compound; case; functional; remark; result
M-phase (P21/c) HfO2 (-111) film with 6 layers of metal ions and vacuum on both sides; bare, doped with 1 Ca for Hf and 1 O vacancy per 44 Å² cell, dopants in the second cation layer; one-shot HSE06 on r2SCAN+rVV10 orbitals and geometries; not checked against measurements; solution energy (taking up rock-salt CaO and giving off monoclinic HfO2) 1.184 eV per Ca
free-standing rock-salt (Fm-3m) MgO(100) slab with 7 cation layers; 3×3 cell, bare, doped with 1 Ca for Mg per 79 Å² cell, dopants in the second cation layer; r2SCAN+rVV10; not checked against measurements; "solution energy (taking up rock-salt CaO and giving off rock-salt MgO) 1.071 eV per Ca; dopant-induced shift in the vacuum-level step ΔE_vac (dopant side minus far side) 0.03 eV"